KSnSb in P63mc, hexagonal was studied in r²SCAN, where its ε_elec from r2SCAN equals 9.82.